Computed values

- wurtzite ZnO (P6$_{3}$mc), Cu–N complex (CuZn–NO), charge +2, spin 1, about Cs symmetry: DD-PBE0 on HSE06 geometries integrated spin density summed over all Cu sites 0.54 electrons, integrated spin density summed over all N sites 1.00 electrons, integrated spin density summed over all O sites 0.41 electrons, integrated spin density summed over all Zn sites 0.05 electrons
- anatase TiO$_{2}$, Cu substitutional on Ti (CuTi), charge +1, spin 2, about Cs symmetry: PBEsol on HSE06 geometries (remark: a lower, rearranged state exists) integrated spin density summed over all Cu sites 0.94 electrons, integrated spin density summed over all O sites 3.09 electrons, integrated spin density summed over all Ti sites -0.03 electrons